DFT results

Q: What does r2SCAN give for TaW3S7Te [P3m1] (remark: doubtful: it includes the strain energy of another functional's geometry)?
A: The enthalpy of formation is -0.83 eV atom⁻¹.

Task: estimate the SCAN result for Mg3Ag2P2S [P4/mmm] (remark: doubtful: it includes the strain energy of another functional's geometry).
Answer: enthalpy of formation -0.56 eV atom⁻¹

Q: What does TM give for Sr3Sb2P [P-62m]?
A: The enthalpy of formation is -1.01 eV atom⁻¹.

Task: estimate the r2SCAN+D3(BJ) result for Zr2Pt2Se7Te [P3m1].
Answer: enthalpy of formation -1.00 eV atom⁻¹

Task: estimate the PBEsol result for PdNi6In3Sn2 [P-3m1].
Answer: enthalpy of formation -0.17 eV atom⁻¹

Task: estimate the PBEsol result for Hf2ZrPd4Ge2Si2 [Immm].
Answer: enthalpy of formation -0.89 eV atom⁻¹

Task: estimate the LDA result for BeCu2GeTe4 [I-4].
Answer: enthalpy of formation -0.14 eV atom⁻¹

Q: What does PBEsol give for Cd7S5SeTe [R3m]?
A: The enthalpy of formation is -0.47 eV atom⁻¹.

Task: estimate the PBEsol result for In4B3P6Sb [R3m].
Answer: enthalpy of formation 0.15 eV atom⁻¹

Q: What does r2SCAN give for PdCu5Sn2 [Pmm2]?
A: The enthalpy of formation is -0.08 eV atom⁻¹.

Q: What does LDA give for InGaAl4As4P2 [Cm]?
A: The enthalpy of formation is -0.42 eV atom⁻¹.

Q: What does rVV10 give for VW3Se7Te [P3m1]?
A: The enthalpy of formation is -0.44 eV atom⁻¹.

Task: estimate the r2SCAN+rVV10 result for HgRhF6 [R-3].
Answer: enthalpy of formation -1.70 eV atom⁻¹

Q: What does r2SCAN give for MnGeTe4 [C2/m] (remark: doubtful: it includes the strain energy of another functional's geometry)?
A: The enthalpy of formation is -0.15 eV atom⁻¹.

Q: What does WC give for Ti2Co6B [Fm-3m]?
A: The enthalpy of formation is -0.43 eV atom⁻¹.

Q: What does PBEsol give for Nb2PtPd3 [Pmm2]?
A: The enthalpy of formation is -0.54 eV atom⁻¹.

When PbS (Fm-3m) is measured, the formation enthalpy is -100 kJ/mol, or -0.518 eV/atom (298 K).
Task: estimate the r2SCAN result for PbS [Amm2].
Answer: enthalpy of formation -0.52 eV atom⁻¹

Q: What does r2SCAN give for HfPdCdAl [F-43m]?
A: The enthalpy of formation is -0.36 eV atom⁻¹.

Q: What does PET-OMat-S+D3(BJ) (machine-learned potential) give for Li2ZnSiTe4 [I-4]?
A: The enthalpy of formation is -0.50 eV atom⁻¹.

Q: What does HSE06 give for Mo3Re5 [P4/mmm] (remark: doubtful: it includes the strain energy of another functional's geometry)?
A: The enthalpy of formation is 0.11 eV atom⁻¹.

Q: What does r2SCAN give for Hg5ZnS2Te4 [Cm]?
A: The enthalpy of formation is -0.25 eV atom⁻¹.

Task: estimate the rVV10 result for C2N4O4Te3 [C2/c].
Answer: enthalpy of formation 0.35 eV atom⁻¹

Q: What does PBEsol give for Pd5PbGe [P4/mmm]?
A: The enthalpy of formation is -0.41 eV atom⁻¹.

Task: estimate the r2SCAN result for CdBH5 [C2/c].
Answer: enthalpy of formation 0.04 eV atom⁻¹

Task: estimate the r2SCAN result for Hf3NbC2Si2 [P3m1].
Answer: enthalpy of formation -0.82 eV atom⁻¹

Task: estimate the WC result for MgInSnPb [P4mm] (remark: doubtful: it includes the strain energy of another functional's geometry).
Answer: enthalpy of formation -0.06 eV atom⁻¹

Task: estimate the LDA result for K2AgAuTe2 [C2/m].
Answer: enthalpy of formation -0.51 eV atom⁻¹

Q: What does MACE-MPA-0 (machine-learned potential) give for B8N3As4Sb [P3m1]?
A: The enthalpy of formation is 0.26 eV atom⁻¹.

Q: What does r2SCAN give for WOs3P6Sb2 [Cm]?
A: The enthalpy of formation is 0.01 eV atom⁻¹.

Q: What does vdW-DF-cx give for CoCu3Pt4 [P4/mmm] (remark: doubtful: it includes the strain energy of another functional's geometry)?
A: The enthalpy of formation is -0.10 eV atom⁻¹.

Q: What does HSE06 give for SrY2S3 [P-3m1] (P3m1 order with 33% unlike pairs) (remark: doubtful: it includes the strain energy of another functional's geometry)?
A: The enthalpy of formation is -2.20 eV atom⁻¹.

Q: What does r2SCAN+D3(BJ) give for Bi7PS12 [Pm]?
A: The enthalpy of formation is -0.43 eV atom⁻¹.